YInSc8Ga2N12 [C2/m, no. 12] by HSEsol (remark: doubtful: it includes the strain energy of another functional's geometry) → ΔH_mix relative to YSc4GaN6 (Cmmm) and InSc4GaN6 (Cmmm) -8.881 meV per atom